First-principles data

When Zn4TeSe3 [I-42m] (temperature: 300) is calculated with r2SCAN, the phonon thermal conductivity κ_ph in the direction where it is highest, from the Boltzmann equation with r2SCAN at 300 K is 12.73 W/m-K, the κ_L (avg., isotopically pure, 300 K, r2SCAN-BTE) is 13.18 W/m-K, the Γ_4ph/Γ_total of heat-carrying phonons (r2SCAN, 300 K) is 14.4 %, the phonon MFP at 50% of cumulative κ_L at 300 K from the Boltzmann transport equation with r2SCAN is 147.6 nm, the κ_ph,a (300 K, r2SCAN BTE) is 12.73 W/m-K and the BTE-calculated b-direction phonon thermal conductivity κ_ph at 300 K in r2SCAN is 12.73 W/m-K.